Simulation summary

HSE06 hybrid DFT run on WC-type NbN (space group P-6m2), +4.5% shear strain between [11-20] and [1-100] finished: density of states within about 0.2 eV of the Fermi level = 0.029 states/eV per atom
r2SCAN meta-GGA run on Sc2SrS4 (space group I422) finished: calculated smallest direct gap = 2.117 eV
r2SCAN meta-GGA run on Pb2Ta (space group Fddd), on the lattice of TaSn2 finished: calculated band gap = 0.00 eV
HSE06 hybrid DFT run on Zn2BeMg2Te5 (space group I-4m2), -2.4% uniaxial strain along [110] (remark: doubtful: the cell may not be fully relaxed) finished: calculated band gap = 2.72 eV
GW (G0W0@r²SCAN) run on Al4GaInSc6N12 (space group Cm) finished: calculated band gap = 3.48 eV
HSE06 hybrid DFT run on SnTiTeS3, isolated sheet finished: calculated band gap = 0.00 eV
HSE06 hybrid DFT run on Zr4Ba4O11 (space group Amm2) (remark: doubtful) finished: calculated band gap = 0.77 eV
DFT-LDA run on MoRb2Br5I (space group I4mm) finished: net magnetic moment = 0.22 μB/atom